Computed values

According to DFT (r2SCAN), cubic Cu4HfNi (F-43m, no. 216) has a DOS at the Fermi level of 0.36 per eV per atom.
At the DFT (r2SCAN) level, tetragonal ordered Hf0.5Zr0.5Rh3 (P4/mmm, no. 123) shows a DOS at the Fermi level of 0.76 per eV per atom.